r2SCAN meta-GGA gives Ga₂Ru [Fddd] ((100) biaxial strain, ε = -2%) a longest Ru–neighbour distance in the first coordination sphere of 2.757 angstrom and a strain along the (100) plane normal of 1.392 %.
r2SCAN+D3(BJ) predicts that Br₄C₆O₆Ru₂ [C2/m] (P = 2 GPa) has a longest Ru–neighbour distance in the first coordination sphere of 1.899 angstrom and a volume change of -10.32 %.
GGA-PBEsol gives RuN2 [Pnnm] (at 6 GPa) a longest Ru–neighbour distance in the first coordination sphere of 2.070 angstrom and a volume change of -1.751 %.
GGA-PBEsol predicts that C54 Al₂Ru (P = 8 GPa) has a longest Ru–neighbour distance in the first coordination sphere of 2.678 angstrom and a volume change of -3.997 %.
r2SCAN meta-GGA predicts that Al₂RhRu₂Ti [Cmmm] has a longest Ru–neighbour distance in the first coordination sphere of 2.622 angstrom.
r2SCAN meta-GGA gives RuTa₅ [Cmmm] (ε_[100] = +1.5%, uniaxial) a longest Ru–neighbour distance in the first coordination sphere of 2.852 angstrom and an average strain perpendicular to the loading direction of -0.480 %.